First-principles data

At the rev-vdW-DF2 level, Zr(CH3O)(MeCp)2(CH3) adsorbed on Al-terminated D023-ZrAl3(110) shows a ΔZPVE on adsorption of 0.05 eV, a total net Bader charge summed over the adsorbate atoms of -0.28 e, an adsorption-induced work function shift Δφ for a surface area of 2.45 nm² per adsorbate of -0.77 eV and a largest harmonic frequency of the adsorbed species of 3158 cm⁻¹.
According to DFT-r2SCAN, an O atom (bonded to 2 Ga and 1 Zn; to 2 Ga without the defect; 3.27 Å from the defect) at interstitial H (charge +1; as a hydroxyl; nearest metals Ga at 2.3 Å, Ga at 2.4 Å, Ga at 2.6 Å, Ga at 3.3 Å and Ga at 3.3 Å) in amorphous gallium-zinc oxide (2:1 Ga:Zn) (remark: such values missed their lab check; a learned potential made the glass) has a ¹⁷O QCC (C_Q) of -6.34 MHz and an EFG asymmetry parameter η of 0.69.
At the rev-vdW-DF2 level, the band of the Si-N stretch of NH bonded to Hf and Si (one mode per cell) at the reacting site after the step N-H* + Hf(NMe2)4 → N-Hf(NMe2)3* + HNMe2 on β-Si3N4(10-10) with 4.5 NH2 and 4.5 NH per nm² (1.3 nm² cell) (remark: not checked against measurements; the product may have lower forms) shows an IR band intensity per simulation cell (electric field along the surface normal) of 120 km/mol.
According to r2SCAN+rVV10, the etch step XeF2(g) → F (on 1 Si) + XeF (on 1 Si) (XeF2 breaking its Xe-F bond) on bare Si(111), with adatoms and rest atoms (2×2) (1.54 nm² cell) (remark: not checked against measurements; no saddle was found) has an activation barrier from the start of the path of 0.00 eV.
According to r2SCAN+rVV10, the band of the twist of CH2 bonded to C and Si (mixed with the rock of CH3 bonded to C; one mode per cell) at the reacting site before the step O-H* + O-Si(nPr)Cl2* → (O)2Si(nPr)Cl* + HCl (earlier: Si(nPr)Cl3 binds at O-H and loses Cl as HCl) on amorphous SiO2 with 4.1 OH per nm² (1.5 nm² cell) (remark: such values missed their lab check in r2SCAN+rVV10; one small patch, and a learned potential made the glass) has a harmonic frequency of 1013 cm⁻¹.
At the LC-ωPBE-D3(BJ)/SMD//B3LYP-D4 level, aqueous-phase Ge-O bond scission by H3PO4 in the SiGe oxide model cluster Ge(OH)F2-OSiH3 (plus 3 explicit H2O, etchant conc. 1 M, proceeding associatively on a path other than the lowest found) (remark: this method missed its lab check) shows an effective activation Gibbs energy at 25 °C (maximum rise above the lowest preceding minimum, reactants included) of 42.4 kJ/mol.
According to HSE06 on r2SCAN geometries, an O atom (bonded to 4 Zn; 2.71 Å from the defect) at an O vacancy holding two H (charge +2; as one H on metal and a hydroxyl; the missing O was bonded to 3 In and 1 Zn; nearest metals In at 2.2 Å, In at 2.4 Å, Zn at 2.5 Å, In at 3.1 Å and In at 3.2 Å) in amorphous phase of In-Ga-Zn-O with 1:3:6 cation stoichiometry (remark: such values missed their lab check; a learned potential made the glass) has a ¹⁷O QCC (C_Q) of 2.38 MHz.
According to PBE0-D3(BJ)/SMD//B3LYP-D4 with no outer waters, the aqueous complexation reaction Mn(H3SiO4)(H2O)5⁺ + H3SiO4⁻ = Mn(H3SiO4)2(H2O)4⁰ + H2O (ligand, in any protonation state: silicate) (remark: the same calculation in ωB97M-V/SMD missed its lab check; the method's mean absolute error on like measurements is 10.0 log units) has a log₁₀ K_bind (25 °C) of 9.4.
At the ωB97X-D3(BJ) level, the reactant complex of the gas-phase insertion AlH(CH3)2 + SiHCl → Al(SiH2Cl)(CH3)2 (singlet) shows a length of the Al–H bond that is cleaved in the reaction of 1.57 Å, a Mayer bond order (MBO) of the Al–H bond cleaved during the reaction of 0.96, an Al–Si separation for the bond created by the reaction of 2.62 Å, an Al-Si Mayer bond order (bond formed by the reaction) of 0.34, a Si–H separation for the bond created by the reaction of 3.59 Å and a Si-H Mayer bond order (bond formed by the reaction) of 0.00.
At the harmonic transition-state theory on RPBE//rev-vdW-DF2 level, dissociation of adsorbed AlClI3 into AlI3* and Cl* on Al-terminated NiAl(100) shows a log10(k_rev/s⁻¹) at 300 °C, per site at unit coverages of 10.6.
At the CCSD(T)//ωB97X-D3(BJ) level, the gas-phase ion-pair formation e⁻ + RhCp(C2H4) → Rh(C2H4)⁺ + Cp⁻ + e⁻ (remark: not checked against measurements; some of this molecule's thresholds have a large triples correction) shows a thermodynamic threshold energy at 0 K of 8.91 eV.
According to rev-vdW-DF2, an ordered monolayer of the phosphonic acid C12H27O3P (R-PO(OH)2 → RPO3H* + ½ H2, R = dodecyl) on adsorbate-free Rh(111) surface (coverage 4.6 molecules nm⁻², 2 per surface cell) (remark: this kind of calculation missed its lab check; such changes were mostly too negative) has a work-function modification Δϕ due to the coating of -1.55 eV.
According to HSE06 on r2SCAN geometries, an O atom (bonded to 3 In and 1 Zn; 3.95 Å from the defect) at an O vacancy holding two H (charge +2; as one H on metal and a hydroxyl; the missing O was bonded to 4 In; nearest metals In at 2.1 Å, In at 2.3 Å, In at 2.3 Å, In at 2.7 Å and Zn at 3.7 Å) in amorphous indium-zinc oxide (2:1 In:Zn) (remark: such values missed their lab check; a learned potential made the glass) has a ¹⁷O QCC (C_Q) of 3.31 MHz.
At the ωB97X-D3(BJ) level, gaseous Nb(SiMe3)F4⁻ (doublet, anion of: tetrafluoro(trimethylsilyl)niobium) shows a Nb–Si interatomic distance of 2.588 Å, a min. Nb-F distance (centre to ligand) of 1.898 Å, a maximum centre-to-ligand Nb–F distance of 1.989 Å, a smallest F–Nb–F bond angle of 89 °, a maximum F-Nb-F angle of 176 ° and a smallest angle between Nb–F and Nb–Si bonds at the same Nb atom of 89 °.
According to r2SCAN+rVV10, the reaction Hf(HCOO)2* + 2 F* → Hf vacancy + HfF2(HCOO)2(g) at a top Hf atom (originally bonded to 6 F) on amorphous HfOF2 (1.39 nm² cell) (remark: not checked against measurements; a state may be metastable; one site of one small amorphous model) has an energy cost of releasing the etch product from the surface into the gas phase of 4.07 eV.
According to DFT-HSE06, B on C's site next to B on Si's site in 3C-SiC (F-43m) (3C polytype, charge +1, spin 1/2, about Cs symmetry, nucleus: Si with 3 C at 1.87 to 1.90 Å and 1 B at 1.93 Å, 1.93 Å from the atom with the most spin) (remark: probably depends on the cell's size; the isotropic part lacks core polarization) has an isotropic hyperfine constant a(²⁹Si) of 17.4 MHz and a ²⁹Si anisotropic hyperfine parameter b (with A∥ = a + 2b) of 0.62 MHz.